rev-vdW-DF2 gives a Sn2Zn2Sr(100) slab in No. 11 (film 4.7 angstroms in thickness) a work function of 3.93 eV.
r²SCAN+SOC gives the (111) surface plane of cubic potassium hexabromoiridate(IV) (film 17.6 angstroms in thickness) a work function of 5.92 eV.
DFT (r2SCAN) gives the (110) surface of YHf2Rh3 in P4/mmm (9.1 Å film) a work function of 3.86 eV.
hybrid DFT (HSE06) predicts that the (100) surface of SrPtGa3 in I4mm (10.9 Å film) has a work function of 3.81 eV.
DFT (r2SCAN) predicts that a BiIrP(001) slab in No. 14 (film 8.8 angstroms in thickness) has a work function of 4.59 eV.
DFT (r2SCAN) gives a sheet of VSiTe in P4/nmm (3 layers) a work function of 4.55 eV.
DFT (r2SCAN) predicts that an Al2NiSc(001) slab in No. 63 (film 13.3 angstroms in thickness) has a work function of 4.04 eV.
optB88-vdW predicts that a (100)-oriented film of GaPt2Sc2 (film thickness ~8 Å, plane indexed on the ordered lattice, In replacing the outermost Ga atoms) has a work function of 4.59 eV.
DFT (r2SCAN) predicts that the (11-20) surface of BaPtAl2 in R3m (10.9 Å film) has a work function of 2.97 eV.
DFT-LDA gives a (001) film of Ca2In2Bi3 (about 10 Å thick ({0001} on the underlying hexagonal axes), with Tl for the outermost In) a work function of 4.11 eV.
DFT (PBEsol) gives a Nb3Ti2N5(010) slab in No. 12 (film 6.5 angstroms in thickness) a work function of 3.05 eV.
hybrid DFT (HSE06) predicts that an Au4PtY5(110) slab in No. 123 (film 5.0 angstroms in thickness) has a work function of 3.25 eV.
DFT (r2SCAN) gives an Al2AgSrSi(100) slab in No. 44 (film 4.2 angstroms in thickness) a work function of 3.44 eV.
r²SCAN+rVV10 predicts that an Al4CuCo3(110) slab in No. 10 (film 11.5 angstroms in thickness) has a work function of 4.64 eV.
DFT (r2SCAN) gives a (110) film of Ti2TaIr (about 9 Å thick, with Ni for the outermost Ir) a work function of 4.28 eV.
DFT (PBEsol) predicts that a (110)-oriented film of Zn2HfSc (approximately 9 Å thick, with Ag on the outermost Hf sites) has a work function of 3.82 eV.
DFT (PBEsol) predicts that a (0001) film of CaY3 (about 11 Å thick ({0001} on the underlying hexagonal axes), with Mg for the outermost Ca) has a work function of 3.26 eV.
r²SCAN+D3(BJ)-ATM predicts that a Sc2KRbAs2O(100) slab in No. 107 (film 6.5 angstroms in thickness) has a work function of 2.97 eV.
PBEsol+SOC gives an Al4Cu2Co(010) slab in No. 8 (film 4.1 angstroms in thickness) a work function of 4.35 eV.
hybrid DFT (HSE06) gives a Mo4V(010) slab in No. 12 (film 8.7 angstroms in thickness) a work function of 4.54 eV.
DFT (PBEsol) predicts that an α-zirconium monosilicide(110) slab in No. 62 (film 9.9 angstroms in thickness) has a work function of 4.02 eV.
HSEsol gives a Ni3PdGeSi(11-20) slab in No. 156 (film 4.0 angstroms in thickness) a work function of 5.08 eV.
DFT (r2SCAN) predicts that an Al4AgYGe2(10-10) slab in No. 166 (film 3.6 angstroms in thickness) has a work function of 4.32 eV.
DFT (r2SCAN) predicts that a (001)-oriented film of Ni6Fe5Ge (approximately 10 Å thick, indexed in the unit cell of the ordered structure) has a work function of 4.67 eV.